First-principles data

Within rVV10, NdOI [P4/nmm] (on the lattice of NdOAt) is found to have a largest spin moment on one atom of 2.883 μB, a density of states within about 0.2 eV of the Fermi level of 1.480 states/eV per atom and a spin polarisation near the Fermi level of 100 %.

Within DFT-r2SCAN, Al2In2NPAs2 [Amm2] is found to have an energy relative to the Pmm2 order of -20.31 meV/atom.

Si (elemental silicon) [C2/m] (biaxially strained by +3.6% in the (010) plane, cell otherwise fixed) was studied in DFT (LDA) (remark: without LO-TO splitting), where its highest zone-center phonon equals 500 cm-1. As measured, unstrained Si (diamond, Fd-3m) has a highest zone-centre phonon of 519.5 cm⁻¹ (Raman).

Within DFT-PBEsol, CrAl [Fd-3m] is found to have a volume of 12.7 Å³/atom.